{"formula": "amorphous SiO2 with 4.1 OH per 100 Å² of surface", "case": "reaction O-H* + Ge2H6 → O-GeH2(GeH3)* + H2, 1.45 nm² supercell, gas pressure 10 Pa", "xc": "transition-state theory on ωB97M-V//r2SCAN+rVV10", "remark": "not checked against measurements; one patch of a glass that a learned potential made; the slab has a lower form", "base-10 logarithm of the product desorption rate constant in s⁻¹ at 250 °C": 12.6}